DFT results

AuLiPd6Pt4 [I4/mmm, No. 139] was studied in DFT (PBEsol), where its density of states within about 0.4 eV of the Fermi level equals 1.281 states/eV per atom.

Within optB88-vdW, Cu4Rh [I4/m, No. 87] is found to have a density of states within about 0.4 eV of the Fermi level of 0.626 states/eV per atom.

Within r²SCAN+SOC, Zn2CuAg [Pmmn, No. 59] is found to have a density of states within about 0.4 eV of the Fermi level of 0.277 states/eV per atom.

SnAg4Ge [P1, No. 1] was studied in SOGGA11, where its density of states within about 0.4 eV of the Fermi level equals 0.330 states/eV per atom.

Within r2SCAN meta-GGA, In2B5N6P [R3m, No. 160] (constrained to the Ga2B5N6P lattice) is found to have a density of states within about 0.4 eV of the Fermi level of 0.138 states/eV per atom.

SnGaCuZr [P-1, No. 2] was studied in DFT-LDA, where its density of states within about 0.4 eV of the Fermi level equals 0.361 states/eV per atom.

Within r²SCAN+SOC, InRu2Hf [Immm, No. 71] is found to have a density of states within about 0.4 eV of the Fermi level of 0.913 states/eV per atom.

Rh9Ta2Zr [P-3m1, No. 164] was studied in r²SCAN+rVV10, where its density of states within about 0.4 eV of the Fermi level equals 0.618 states/eV per atom.